formula; space group; case; functional; remark; result
zincblende indium monophosphide; -; Mg_{In}–P_{In} complex, charge 0, spin 1/2, about C1 symmetry, nucleus: P with 3 P at 2.23 to 2.27 Å, part of the defect, 2.64 Å from the atom with the most spin; PBEsol on HSE06 geometries; "the isotropic part lacks core polarization; in a test radical the isotropic part was over 25% off the all-electron value"; "isotropic hfcc a(³¹P) 1990 MHz; ³¹P anisotropic hyperfine coupling constant b (A∥ = a + 2b) 27.9 MHz"
aluminium antimonide; F4̄3m, no. 216; vanadium on the Al site; HSE; -; "minimum V–Sb interatomic distance in charge state -1 2.70 Å; off-center distance of the V dopant, charge state -1 0.13 Å"
rearranged amorphous Al₂O₃ with OH, then modified by adding 3.6 HF per nm²; -; recoil ejection of AlF from the surface, AlF incl. shared ligands, outward surface-normal kick, 5 Al-O, 1 F-Al surface bonds, Al 3.63 Å below the top atom, 1.11 nm² cell, 0 K; r²SCAN; "not checked against measurements; a learned potential made the glass"; energy required to fully detach neutral AlF without re-optimisation of either fragment 14.04 eV
Al₇BN₈; Cm, no. 8; Tiᵢ, alloy with ordered site occupancies; HSE; "a lower state may be missing; the guest may have taken a host atom's site; less sure for a partly filled d or f shell; the host's gap may be too narrow; this method missed its lab check"; "charge-state transition level (2+/4+) referenced to the VBM 1.30 eV; charge-state transition level (2+/4+) under the CBM 3.75 eV; charge-state transition level (+/2+) referenced to the VBM 2.90 eV; charge-state transition level (+/2+) under the CBM 2.14 eV; charge-state transition level (0/+) referenced to the VBM 3.57 eV; charge-state transition level (0/+) under the CBM 1.47 eV"
the reaction Ru(hfac)2(CO)2* → Ru(hfac)2(CO)* + CO* on Ru(0001) precovered with 12.6 Si per nm²; -; 1.59 nm² cell, hfac: hexafluoroacetylacetonate; optB88-vdW//rev-vdW-DF2; "the same calculation in rev-vdW-DF2 missed its lab check on clean surfaces' barriers; an adsorbed state may be short-lived; the layer has a lower arrangement that the search missed; the surface itself rearranges; the search may have missed a lower arrangement of the layer"; forward barrier Ea,fwd, referenced to the adsorbed reactant 1.01 eV
2H-stacked WSe₂ (P63/mmc) in which bromine substitutes for 1.56% of the selenium atoms (impurity density 5.0×10²⁰ cm⁻³); -; ordered uncharged dopants in a bulk layered crystal, r2SCAN+rVV10-optimized lattice of the undoped material, spin-orbit effects ignored; r2SCAN on r2SCAN+rVV10 geometries; the same calculation in HSE06 missed its lab check; "Drude effective mass of the dopant-free host with as many conduction electrons, modelled with rigid bands 0.563 m_0; unscreened plasma energy Ep for an equal density of conduction electrons in the frozen band structure of the undoped crystal 1.11 eV"
TS‡ of the gas-phase silylation SiH₄ + V(N(CH₃)₂)4 → HN(CH₃)₂ + V(N(CH₃)₂)3(SiH₃); -; along the doublet reaction coordinate; ωB97X-D3(BJ); -; "H···N separation in the nascent bond 1.20 Å; Mayer bond index for the forming H-N bond 0.47"
In-Ga-Zn oxide (amorphous, 3:1:2 metal atomic ratio); -; "O atom (of a hydroxyl; neighbours Zn at 1.92 Å (which has 4 O), In at 2.18 Å (7 O), In at 2.57 Å (6 O); H at 0.993 Å; 0.99 Å from the defect) at an O vacancy holding two H (charge +2; as one H on metal and a hydroxyl; the missing O was bonded to 1 In and 2 Zn; nearest metals Zn at 1.9 Å, Zn at 2.0 Å, In at 2.1 Å, In at 3.3 Å and Ga at 3.4 Å)"; HSE06 ΔSCF on r2SCAN geometries; "a learned potential made the glass; without the cell's charged background, about 0.2 eV higher per unit of positive charge"; O 1s chemical shift in binding energy, referenced to the average of all O sites in the defect-free film 1.26 eV
α-cristobalite SiO2(101) with 4.9 single silanols per nm²; -; "band of the rock of CH3 bonded to C (mixed with the C-C stretch of CH3 bonded to C; the 2nd highest in wavenumber of 3 such; 5 modes per cell) at the reacting site after the step O-H* + Mo(NtBu)2(NMe2)2 → O-Mo(NtBu)2(NMe2)* + HNMe2, 1.6 nm² cell"; r2SCAN+rVV10; "not checked against measurements; the product may have lower forms"; IIR per cell (E ⊥ surface) 2.0 km/mol
zirconium(III) nitride; Fm3̄m, no. 225; Ca solute, rich limits from the elemental reference phases or the onset of spontaneous vacancy formation, neglecting secondary compound phases; PBEsol on r2SCAN geometries; the same calculation in r2SCAN missed its lab check; "activation energy for Zr-vacancy-mediated diffusion at equilibrium under Zr-rich conditions, referenced to the most stable site 7.57 eV; equilibrium Ea for Zr-vacancy-assisted diffusion from the ground-state site, N-rich 4.59 eV"
Cu2Al3; P-3m1; N at a vacancy of Cu near Cu on Al's site, replacing one 2d Al atom; RPBE + defect scattering theory; not checked against measurements; direction-averaged residual resistivity per atomic percent in the dilute limit 31.2 μΩ cm per at.%
h-boron nitride; -; Si_{B}–V_{N} complex, at the measured lattice, charge -1, spin 1/2, about C2 symmetry, nucleus: B with 2 N at 1.43 to 1.48 Å and 1 Si at 1.96 Å, 1.96 Å from the atom with the most spin, mean of 2 alike; HSE; -; "¹¹B nuclear quadrupole coupling eQV_zz/h 3.75 MHz; asymmetry parameter η 0.37; spin-up minus spin-down electron count in the atom's Voronoi cell 0.158 electrons; s-projected spin magnetization within the atom's PAW sphere 0.007 electrons; local p-channel spin population (PAW-sphere projection) 0.061 electrons"
niobium trialuminide; I4/mmm, no. 139; vacancy-mediated migration of Fe, replacing aluminum, with an aluminum-site vacancy as its partner; r²SCAN; -; "QTAIM charge of Fe in the ground-state configuration -0.30 e; μ(Fe) in the lowest-energy state 3.09 μB; defect relaxation volume in the ground state -3.0 Å3; d_min(Fe-Nb) in the lowest-energy configuration 2.70 Å; d_min(Fe-Al) in the lowest-energy configuration 2.78 Å"
ordered Ga₀.₂₅Al₀.₇₅P; P4̄3m, no. 215; Mg_{Ga}, ordered phase of the alloy, optimal growth conditions for incorporation, chemical potentials of -1.25 eV (Mg) and -0.86 eV (Ga) relative to their elemental references; r2SCAN with HSE06 band edges; not checked against measurements; "formation energy at the VBM for charge state -1 1.79 eV; midgap formation energy 0.64 eV"
InGaZnO₄ in the amorphous phase; -; "O atom (neighbours Ga at 1.80 Å (which has 3 O), Ga at 1.86 Å (5 O), Zn at 2.00 Å (4 O); 3.19 Å from the defect) at an O vacancy holding one H (charge 0; as H on metal; the missing O was bonded to 2 Ga and 1 Zn; nearest metals Ga at 1.7 Å, Ga at 1.8 Å, Zn at 2.0 Å, Zn at 3.8 Å and In at 3.8 Å)"; r²SCAN; "a learned potential made the glass; it may ionize in a larger cell; this form is never the stable one in HSE06"; "s-projected atomic spin population (PAW sphere) 0.007 electrons; l = 1 projected spin population in the atom's PAW augmentation sphere 0.073 electrons"
C at the Ta Σ3 (112) symmetric tilt GB with [11̄0] tilt axis (bcc); -; most stable solute configuration, Γ = 1/0.80 atoms/nm²; r²SCAN; -; "minimum C-Ta distance from the solute 2.07 Å; Bader charge of solute C -2.03 e; Voronoi polyhedral volume of the C solute atom 10.2 Å3"